DFT results

Within HSE06 + one-dimensional multiphonon theory, Ta_Al in α-aluminum oxide [R-3c] (net spin 2 μB at charge 0 and 3 μB at charge -1) (remark: such values missed their lab check badly, and real capture can be far faster) is found to have a direct multiphonon capture cross-section at 300 K (electron capture at charge 0) of 1.7e-15 cm², a direct multiphonon capture cross-section at 150 K (electron capture at charge 0) of 2.3e-15 cm², a direct multiphonon capture cross-section at 450 K (electron capture at charge 0) of 1.4e-15 cm², a direct multiphonon capture coefficient at 300 K (electron capture at charge 0) of 3.1e-08 cm³/s and an activation energy of the capture cross-section near 300 K (electron capture at charge 0) of -0.01 eV. Within r²SCAN molecular dynamics, the N primary knock-on atom (PKA) in GaN (gallium(III) nitride) [P63mc] (wurtzite structure, bonded to 4 Ga, 192-atom cell at 0 K, kicked about 3° off [10-10], 59° from pointing at a bonded neighbour, on a line that passes 0.5 Å from the Ga atom 3.7 Å ahead) is found to have a greatest kinetic energy of any other atom (after a recoil of 11.9 eV) of 1.8 eV, a greatest kinetic energy of any other atom (after a recoil of 14.3 eV) of 2.0 eV, a greatest kinetic energy of any other atom (after a recoil of 17.2 eV) of 2.2 eV, a greatest kinetic energy of any other atom (after a recoil of 18.8 eV) of 4.6 eV and a greatest kinetic energy of any other atom (after a recoil of 20.6 eV) of 2.4 eV. Pd_Sn in rutile stannic oxide (charge -1, spin 1/2, about C2h symmetry, nucleus: Pd with 6 O at 2.03 to 2.19 Å, part of the defect and with the most spin) was studied in r²SCAN on HSE06 geometries, where its net spin on the atom (in its Voronoi cell) equals 0.640 electrons. Within r²SCAN on HSE06 geometries, the (Sn_Hf + In_Hf) complex in monoclinic hafnia (charge 0, spin 1/2, about C1 symmetry, nucleus: Sn with 7 O at 2.03 to 2.44 Å, part of the defect, 5.22 Å from the atom with the most spin) (remark: a lower, rearranged state exists; the isotropic part lacks core polarization) is found to have an isotropic ¹¹⁹Sn hyperfine coupling a of 3.53 MHz and an axial ¹¹⁹Sn hyperfine coupling b (A∥ = a + 2b) of -0.15 MHz. the reaction AlH(CH3)2* → AlH(CH3)* + CH3* on Al/Rh-terminated RhAl(110) precovered with 7.9 CH3 per nm² (1.01 nm² cell) was studied in r²SCAN+rVV10//rev-vdW-DF2 (remark: the same calculation in rev-vdW-DF2 missed its lab check on clean surfaces' barriers; the surface itself rearranges; the layer rearranges into a higher form than its reference, and a lower one may exist; it binds differently on the clean surface; the clean surface's value is doubtful), where its energy of the transition state less that on the clean surface, both relative to the gas equals 2.93 eV. attack by H2O2, with retention of its O–O bond, that ruptures the Zr–O bond of a ZrF3-OZr(OH)3 cluster representing ZrO2 in aqueous medium (3 further explicit waters, etchant at 1 mol/L, a path on which the metal first binds the new group) was studied in ωB97M-V/C-PCM//B3LYP-D4 (remark: this method missed its lab check; the change with temperature is unreliable; the metal has fewer neighbors than in many solids, so may react far more easily than its film; the metal may hold too few waters; ωB97M-V's barriers on metals are below measured ones; forms with a further bridge, which can be much lower, were left out), where its log10 of the Eyring rate per bond in s⁻¹ (80 °C, 1 mol/L of etchant) equals 3.1. Within HISS, N_O + H near the interface of amorphous Al2O3 on amorphous In3GaZn2O8 (2.4 Å into the amorphous In3GaZn2O8 from interface 1) (remark: one site in one model; the passivant doesn't stay bonded at the defect; includes a wider rearrangement of the stack; its depth differs with its charge; the same calculation in HSE06 missed its lab check) is found to have a transition level above valence band of amorphous In3GaZn2O8 (+6/+5) of 1.54 eV and a transition level above valence band of amorphous In3GaZn2O8 (+5/0) of 1.96 eV. The band of the symmetric Zn-F stretch of F bonded to two Zn (4 modes per cell) on fluorinated wurtzite ZnO(10-10), with 11.9 F per nm² (1.3 nm² cell) was studied in DFT-PBEsol, where its mean length of the stretching bonds equals 1.943 Å. Within r²SCAN+rVV10, an isolated Sn atom on Ru(0001) precovered with 1 ML of fcc-site H (unreacted with the surface) (remark: this method missed its lab check; includes the adatoms' reaction with the surface's H) is found to have a binding energy against the free atom (positive if bound) of 3.59 eV. Within rev-vdW-DF2//r²SCAN+rVV10, the reaction 1/2 H2(g) → H(surface) on bare Nb(110) following hydrogen adsorption, 13.0 × 10¹⁴ cm⁻² H added (0.92 nm² cell) (remark: r2SCAN+rVV10 missed its lab check) is found to have a mean reaction energy (from zero up to this coverage) of -0.91 eV and a mean reaction energy (from 9.8 per nm² up to this coverage) of -0.86 eV. F randomly substituted for N in TiN (titanium mononitride) [Fm-3m] (2.9 per 100 lattice sites, or 6% of the N sites) was studied in r²SCAN on PBEsol geometries, where its density of states at the Fermi level equals 0.40 states/(eV atom). Within r²SCAN ΔSCF on r²SCAN+rVV10 geometries, an N atom (in a molecule with no bond to the surface; bonded to 2 C and Si; one of 2 alike) of intact adsorbed SiH(NMe2)3 on silanol-terminated SiO2 (α-cristobalite, (101) face) with 4.9 single ≡Si–OH sites per nm² (coverage 0.61 per nm²) (remark: not checked against measurements) is found to have a core-level N 1s binding-energy shift (relative to N bonded to 2 C and Si in gaseous SiH(NMe2)3) of 0.01 eV.